First-principles data

crystal, space group, functional, energy of mixing from PtS2 and PtSe2 in the R-3m structure [meV/atom]
Pt2Se3S, P2/m, HSE06+D3, 6.116